Computed values

Crystal & Space group & experimental value & Functional & Cohesive energy E_coh from diffusion quantum Monte Carlo [eV atom⁻¹] \\
\hline
orthorhombic CsSrI3 & Pnma, orthorhombic & - & diffusion Monte Carlo on cohesion (with LDA's fixed nodes) & 3.32 \\
C2SO4F4 & P21/c & - & diffusion Monte Carlo on cohesion (with LDA's fixed nodes) & 4.35 \\
CaF2 & Fm-3m & cohesive energy 374 kcal/mol, or 5.41 eV per atom & diffusion Monte Carlo on cohesion (with LDA's fixed nodes) & 5.45 \\
α-quartz SiO2 & - & cohesive energy 6.41 eV per atom (α-quartz) & diffusion Monte Carlo on cohesion (with LDA's fixed nodes) & 6.54 \\
tetragonal AlSbO4 & P-421m, tetragonal & - & diffusion Monte Carlo on cohesion (with LDA's fixed nodes) & 5.34 \\
cubic Y3ScO6 & Ia-3, cubic & - & diffusion Monte Carlo on cohesion (with LDA's fixed nodes) & 7.22 \\
orthorhombic BaBeO2 & Cmce, orthorhombic & - & diffusion Monte Carlo on cohesion (with LDA's fixed nodes) & 5.63 \\
orthorhombic (KrF2)(ClF5) & P212121, orthorhombic & - & diffusion Monte Carlo on cohesion (with LDA's fixed nodes) & 1.01 \\
cubic K2ScIO6 & Fm-3m, cubic & - & diffusion Monte Carlo on cohesion (with LDA's fixed nodes) & 4.20 \\
Na2SiO3 & Cmc21 & - & diffusion Monte Carlo on cohesion (with LDA's fixed nodes) & 5.18 \\
orthorhombic CaCl2 & Pbcn, orthorhombic & CaCl2 (Pnnm): cohesive energy 296 kcal/mol & diffusion Monte Carlo on cohesion (with LDA's fixed nodes) & 4.30 \\
hexagonal Si2O3F2 & P6mm, hexagonal & - & diffusion Monte Carlo on cohesion (with LDA's fixed nodes) & 5.99 \\